With r2SCAN, we obtain for CaPd2Sb (R-3m) a reflection dip wavelength λ_dip of 440 nm and a reflectance at the dip of 26 %.
Calculations on RbPbMoO5 (C2/c) with r2SCAN yield a reflection dip wavelength λ_dip of 570 nm and a reflectance at the dip of 9 %.
With r2SCAN, we obtain for Hf6RhGa2 (P-62m) a reflection dip wavelength λ_dip of 450 nm and a reflectance at the dip of 49 %.
With r2SCAN, we obtain for gamma-TiH (P42/mmc) a reflection dip wavelength λ_dip of 560 nm and a reflectance at the dip of 46 %.
With r2SCAN, we obtain for YHfN2 (R-3m) a reflection dip wavelength λ_dip of 460 nm and a reflectance at the dip of 1 %.
Calculations on La2Mg15Ag2 (R-3m) with r2SCAN yield a reflection dip wavelength λ_dip of 490 nm and a reflectance at the dip of 62 %.
Calculations on KIn4 (I4/mmm) with r2SCAN yield a reflection dip wavelength λ_dip of 440 nm and a reflectance at the dip of 55 %.
With r2SCAN, we obtain for Sr3Pd6Ga2 (Im-3m) a reflection dip wavelength λ_dip of 480 nm and a reflectance at the dip of 42 %.
With r2SCAN, we obtain for rutile-type RuO2 a reflection dip wavelength λ_dip of 490 nm and a reflectance at the dip of 20 %.
With r2SCAN, we obtain for MoFeSi (F-43m) a reflection dip wavelength λ_dip of 480 nm and a reflectance at the dip of 52 %.
Calculations on BaRh2P4 (I4/mmm) with r2SCAN yield a reflection dip wavelength λ_dip of 440 nm and a reflectance at the dip of 32 %.
Calculations on Sc4IrZn (F-43m) with r2SCAN yield a reflection dip wavelength λ_dip of 400 nm and a reflectance at the dip of 41 %.
Calculations on Tm3Ir (Pnma) with r2SCAN yield a reflection dip wavelength λ_dip of 460 nm and a reflectance at the dip of 42 %.
Calculations on CaTa2Ru3 (P4/mmm) with r2SCAN yield a reflection dip wavelength λ_dip of 440 nm and a reflectance at the dip of 49 %.
With r²SCAN+rVV10, we obtain for Y5Te4Se (I4/mmm) a reflection dip wavelength λ_dip of 440 nm and a reflectance at the dip of 17 %.
Calculations on ordered Ba0.5Sr0.5Si2 (C2221) with r2SCAN yield a reflection dip wavelength λ_dip of 700 nm and a reflectance at the dip of 48 %.
With r2SCAN, we obtain for La2Ir4AgGe3 (P-4m2) a reflection dip wavelength λ_dip of 520 nm and a reflectance at the dip of 47 %.
With r2SCAN, we obtain for La2Ru2Ge2C (C2/m) a reflection dip wavelength λ_dip of 460 nm and a reflectance at the dip of 42 %.
With r2SCAN, we obtain for Hf2InB2 (Cmmm) a reflection dip wavelength λ_dip of 720 nm and a reflectance at the dip of 47 %.
With r2SCAN, we obtain for SrAu4GaAl8 (P4mm) a reflection dip wavelength λ_dip of 540 nm and a reflectance at the dip of 32 %.
Calculations on Hf2FeRu (P4/mmm) with r2SCAN yield a reflection dip wavelength λ_dip of 580 nm and a reflectance at the dip of 47 %.
With r2SCAN, we obtain for CaPdGa2Ge (Imm2) a reflection dip wavelength λ_dip of 720 nm and a reflectance at the dip of 46 %.
Calculations on PtTi3N2 (P63/mmc) with r2SCAN yield a reflection dip wavelength λ_dip of 510 nm and a reflectance at the dip of 53 %.
Calculations on Co7Ni9 (Pm-3m) with r2SCAN yield a reflection dip wavelength λ_dip of 620 nm and a reflectance at the dip of 58 %.